Computed values

B3LYP-D4/C-PCM with no outer waters predicts that [Hf(C₂H₄NO₂)(C₂H₅NO₂)(OH)(H₂O)₃]²⁺(aq) (pentagonal bipyramidal, singlet, ligand bound by 1 amine N and 2 carboxyl O, protonated at amine N; ligand, in any protonation state: glycinate) has a length of the O–H bond to the most positive H atom of 0.972 angstrom, a zero-point energy (ZPE) of 633.6 kJ/mol and a Hf coordination number of 7.
HSE06 hybrid DFT gives a defect pair of a substitutional S impurity at the C site and the N interstitial (S_C–Nᵢ) in 4H-silicon carbide in No. 186 (4H polytype, charge 0, spin 1/2, on the hexagonal site of C, about C1 symmetry, nucleus: C with 4 Si at 1.84 to 1.88 Å, 1.84 Å from the atom with the most spin) (remark: this charge is never the stable one) a carbon-13 contact hyperfine coupling of 41.0 MHz, a dipolar part of the ¹³C hyperfine interaction, (A∥ − A_iso)/2 of 2.16 MHz, a local spin population from Voronoi analysis of 0.038 electrons, a Ns↑ − Ns↓ in the atom's PAW sphere of 0.006 electrons and a spin-up minus spin-down p occupation in the atom's PAW sphere of 0.007 electrons.
rev-vdW-DF2 gives the reaction Ta(CH3)2(NH)Cl2* → Ta(CH3)(NH)Cl2* + CH3* on N-terminated ε-TaN(10-11) (remark: this method missed its lab check) a forward activation barrier from the adsorbed reactant of 0.71 eV.
LC-ωPBE gives a Ge DB backed by three Ge atoms near the Ge(110)/GeO₂ interface (0.9 Å into the Ge from interface 1, total charge 0, reaction: Ge• + H2 → Ge-H + H) (remark: one path at one site in one model; may include a change elsewhere in the stack; not checked against measurements) a reaction energy ΔEr with non-interacting reactants and non-interacting products of 1.19 eV.
r2SCAN ΔSCF on r2SCAN+rVV10 geometries predicts that an O atom (in C4H13HfN2O; bonded to H and Hf; accepting 2 H bonds from O) of the adsorbed product of the step O-Hf(NMe2)3* + H2O → O-Hf(NMe2)2(OH)* + HNMe2 (earlier: Hf(NMe2)4 binds at O-H and loses NMe2 as HNMe2) on a-HfO₂ (6.7 OH/nm²) (coverage 0.84 per nm²) (remark: its lab check passed, but had no case like this; one small patch, and a learned potential made the glass; the product may have lower forms) has a binding energy Eb of the oxygen 1s level with respect to the vacuum level of the surface without adsorbates (calibrated to one measured line) of 536.04 eV, an O 1s binding energy shift relative to the substrate peak of 1.69 eV, an O 1s BE shift from the substrate line (initial-state part only) of 0.51 eV and a relaxation contribution to the O 1s chemical shift with respect to the substrate peak of 1.18 eV.
HSE06-D3(BJ)//r2SCAN+rVV10 gives the reaction Zr* + 4 F* + HNMe2(g) → Zr vacancy + ZrF3(NMe2)(g) + HF(g) at a top Zr atom (originally bonded to 6 F) on a-ZrF₄ (1.39 nm² cell) (remark: r2SCAN+rVV10 missed its lab check on which materials etch; one site of one small amorphous model) an overall reaction energy per atom removed of 3.80 eV.
r2SCAN meta-GGA gives a defect pair of a substitutional Si impurity at the Ge site and a substitutional Y impurity at the Ge site (Si_Ge–Y_Ge) in hexagonal germanium dioxide (charge -1, C1 symmetry, local vibrational mode: the highest of 7, mainly a stretch of O-Si) (remark: its lab check passed, but had no case like this; the structure may be metastable in r2SCAN) a vibrational frequency in the harmonic approximation of 1052 1/cm, an ω_harm (defect ²⁸Si → ³⁰Si) of 1040 1/cm and a harmonic LVM frequency with one ¹⁶O located 1.58 Å from the defect Si replaced by ¹⁸O of 1024 1/cm.
r2SCAN on HSE06 geometries gives a substitutional Zn impurity at the Sn site (Zn_Sn) in rutile tin dioxide in No. 136 (charge -1, spin 1/2, about Cs symmetry, nucleus: Sn with 6 O at 1.99 to 2.16 Å, 2.16 Å from the atom with the most spin) a local spin population from Voronoi analysis of -0.007 electrons.
r2SCAN+rVV10 gives the band of the bend of CH bonded to two C and Hf (mixed with the C-C stretch of CH bonded to two C and Hf; C-C stretch of CH3 bonded to C; the highest in wavenumber of 5 such; one mode per cell) at the reacting site after the step N-H* + Hf(MeCp)2Me(OMe) → N-Hf(MeCp)2(OMe)* + CH4 on β-Si₃N₄(0001) with 6.0 NH₂/nm² and 6.0 NH/nm² (1.5 nm² cell) (remark: the product may have lower forms) a weight of the assigned motion in the band of 40 %.
r2SCAN with semicore states gives an O atom (bonded to 2 In, 1 Ga and 1 Zn at 1.85 to 2.41 Å) in amorphous indium gallium zinc oxide with an atomic ratio of In:Ga:Zn = 2:1:3 (defect-free, quenched sample 4) (remark: such values missed their lab check; a learned potential made the glass) a ¹⁷O quadrupole coupling C_Q (eQV_zz/h) of 2.65 MHz.
rev-vdW-DF2//r2SCAN+rVV10 predicts that the reaction Al(dmae)2* + F* → Al vacancy + AlF(dmae)2(g) (dmae = 2-dimethylaminoethoxide) at a top Al atom (originally bonded to 3 F and 3 O) on fluorinated α-Al₂O₃(0001) with 10.2 F/nm² (in a rebuilt form of the surface, 1.37 nm² cell) (remark: not checked against measurements; the surface has many rebuilt forms, and lower ones may exist) has an E_des of the etch product of 5.64 eV.
LAK on r2SCAN geometries predicts that Pb-doped 4H-SiC (P6₃mc, 1.56% of Si sites substituted, 7.6×10²⁰ cm⁻³) (periodic array of neutral dopants, site beside 4 C (hexagonal), at the undoped r2SCAN lattice, site symmetry 3m, no spin-orbit coupling) (remark: not checked against measurements; another form is close in energy, and other methods may prefer it) has a host-band free-carrier count per dopant of 0.00.
r2SCAN+rVV10 predicts that the reaction Si-O + HBr → Si-Br + H-O of one molecule with one Si-O bond in fluorinated silica glass (SiOF) at 7 at.% F (simulated as Si₃₆F₈O₆₈) (at one 1.62 Å bond picked as typical, with the attacked Si bonded to 4 O, and the leaving O to 2 Si at an angle of 150° to the bond, before the molecule comes) (remark: the glass is a bond-switching model) has a partial charge of the attacked silicon from Bader analysis of 3.28 e and a Bader charge on the leaving O atom of -1.64 e.
one-shot HSE06 on r2SCAN+rVV10 orbitals and geometries predicts that a slab model of the tetragonal Hf₀.₅Zr₀.₅O₂ (001) surface (P42/nmc, free-standing, 6 cation layers) (indexed on a 3.6 × 3.6 × 5.2 Å cell, Hf and Zr in alternate planes, with 2 × (O replaced by 2 F) on each face per 26 Å² cell) (remark: not checked against measurements; it may have no barrier to the lower form; only metastable; the k-mesh can miss a band edge) has a depth of the bulk conduction band minimum below the mean vacuum level of the two faces of 3.39 eV.
r2SCAN meta-GGA gives tetragonal titanium dioxide in No. 136 (rutile-type structure, in tension along [001], other stresses relaxed) (remark: past the first instability in r2SCAN) an ε_trans (⊥ load, ⊥ [100]) at ε_axial = +45% of -8.3 %.
r2SCAN molecular dynamics gives one impact of a neutral 25 eV Ar atom on clean (100) surface of TiN (incident along the normal, aimed at a point 0.1 Å from the highest atom, which is N, on a line that passes 0.10 Å from N at the top and 0.10 Å from Ti 2.2 Å below the top, slab at 0 K) (remark: one trajectory, not a mean) a kinetic energy of the retained atoms at the end of the 238 fs run of 6.02 eV, a ΔE_pot at end of run (238 fs) of 9.63 eV and an energy transferred to the surrounding solid, modelled by damping, over the full 238 fs trajectory of 4.96 eV.